DFT results

crystal	system	method	remark	result
amorphous Ga-Zn oxide (Ga:Zn = 1:2)	Zn atom (bonded to 4 O; 2.66 Å from the defect) at interstitial H (charge -1; as a hydroxyl; nearest metals Ga at 2.5 Å, Zn at 2.6 Å, Zn at 2.7 Å, Zn at 2.8 Å and Ga at 2.8 Å)	HSE06 on r²SCAN geometries	such values missed their lab check; a learned potential made the glass; metals trap two of the electrons, and in HSE06 such forms are almost never as stable as charge +1	C_Q(⁶⁷Zn) 16.3 MHz
amorphous gallium-zinc oxide (1:5 Ga:Zn)	Zn atom (bonded to 5 O; to 4 O without the defect; 3.57 Å from the defect) at an O vacancy (charge +2; the missing O was bonded to 1 Ga and 2 Zn; nearest metals Ga at 1.8 Å, Zn at 2.1 Å, Zn at 2.5 Å, Zn at 3.2 Å and Zn at 3.6 Å)	LAK on r²SCAN geometries	such values missed their lab check; a learned potential made the glass	C_Q(⁶⁷Zn) -24.0 MHz
amorphous gallium-zinc oxide (1:1 Ga:Zn)	Zn atom (bonded to 6 O; to 5 O without the defect; 2.80 Å from the defect) at interstitial H (charge -1; as a hydroxyl; nearest metals Zn at 2.4 Å, Zn at 2.5 Å, Ga at 2.6 Å, Ga at 2.7 Å and Zn at 2.7 Å)	LAK on r²SCAN geometries	such values missed their lab check; a learned potential made the glass; metals trap two of the electrons; includes a lasting rearrangement of the glass	C_Q(⁶⁷Zn) -27.2 MHz
amorphous In-Zn oxide (In:Zn = 1:3)	Zn atom (bonded to 4 O at 1.92 to 2.06 Å), defect-free, quenched sample 7	r²SCAN with semicore states	such values missed their lab check; a learned potential made the glass	C_Q(⁶⁷Zn) -20.1 MHz
amorphous indium-zinc oxide (1:2 In:Zn)	Zn atom (bonded to 4 O; 3.98 Å from the defect) at an O vacancy (charge +2; the missing O was bonded to 4 Zn; nearest metals Zn at 2.0 Å, Zn at 2.1 Å, Zn at 2.3 Å, Zn at 2.5 Å and Zn at 3.5 Å)	LAK on r²SCAN geometries	such values missed their lab check; a learned potential made the glass; includes a lasting rearrangement of the glass; the sign means little, as η is near 1	C_Q(⁶⁷Zn) 17.8 MHz
amorphous In-Ga-Zn-O (In:Ga:Zn = 1:1:2)	Zn atom (bonded to 4 O; 2.52 Å from the defect) at an O vacancy holding two H (charge +2; as one H on metal and a hydroxyl; the missing O was bonded to 2 In and 2 Zn; nearest metals Zn at 1.9 Å, In at 2.2 Å, In at 2.5 Å, Zn at 2.6 Å and Ga at 3.3 Å)	HSE06 on r²SCAN geometries	such values missed their lab check; a learned potential made the glass	C_Q(⁶⁷Zn) 19.3 MHz
amorphous indium-zinc oxide (1:5 In:Zn)	Zn atom (bonded to 3 O; to 4 O without the defect; 1.87 Å from the defect) at an O vacancy holding one H (charge -1; as H on metal; the missing O was bonded to 1 In and 3 Zn; nearest metals Zn at 1.6 Å, Zn at 1.9 Å, In at 2.1 Å, Zn at 2.5 Å and Zn at 3.1 Å)	LAK on r²SCAN geometries	such values missed their lab check; a learned potential made the glass; it may ionize in a larger cell; metals trap two of the electrons, and in HSE06 such forms are almost never as stable as charge +1; the sign means little, as η is near 1	C_Q(⁶⁷Zn) -25.3 MHz
amorphous In-Ga-Zn-O (In:Ga:Zn = 1:2:1)	Zn atom (bonded to 4 O; 3.88 Å from the defect) at an O vacancy (charge 0; the missing O was bonded to 2 Ga and 2 Zn; nearest metals Ga at 1.3 Å, Zn at 1.8 Å, Zn at 2.0 Å, Ga at 2.4 Å and Ga at 3.2 Å)	LAK on r²SCAN geometries	such values missed their lab check; a learned potential made the glass; includes a lasting rearrangement of the glass	C_Q(⁶⁷Zn) 39.1 MHz
amorphous In-Ga-Zn oxide (In:Ga:Zn = 2:1:3)	Zn atom (bonded to 4 O at 1.89 to 2.03 Å), defect-free, quenched sample 5	r²SCAN with semicore states	such values missed their lab check; a learned potential made the glass	C_Q(⁶⁷Zn) -24.7 MHz
amorphous In-Ga-Zn-O (In:Ga:Zn = 1:3:6)	Zn atom (bonded to 4 O; 3.87 Å from the defect) at interstitial H (charge -1; as a hydroxyl; nearest metals Ga at 2.5 Å, Zn at 2.5 Å, In at 3.0 Å, In at 3.0 Å and Ga at 3.0 Å)	LAK on r²SCAN geometries	such values missed their lab check; a learned potential made the glass; it may ionize in a larger cell; metals trap two of the electrons, and in HSE06 such forms are almost never as stable as charge +1	C_Q(⁶⁷Zn) 18.8 MHz
amorphous indium-zinc oxide (1:1 In:Zn)	Zn atom (neighbours O at 1.99, 2.01 and 2.03 Å; H at 1.66 Å; nearest metal Zn at 2.77 Å; 1.66 Å from the defect) at an O vacancy with one H 4.1 Å away (charge -1; as H on metal; the missing O was bonded to 2 In and 2 Zn; the metals nearest to the vacant site are Zn at 1.6 Å, In at 1.8 Å, In at 2.5 Å, In at 3.1 Å and Zn at 3.3 Å)	DFT-r2SCAN	such values missed their lab check; a learned potential made the glass; metals trap two of the electrons, and in HSE06 such forms are almost never as stable as charge +1	C_Q(⁶⁷Zn) 20.2 MHz; quadrupole asymmetry parameter η 0.77